{"compound": "Rb2O", "space_group": "R-3m", "method": "LDA", "remark": "doubtful: it includes the strain energy of another functional's geometry", "structural energy difference relative to the Fm-3m form [meV/atom]": 49.18}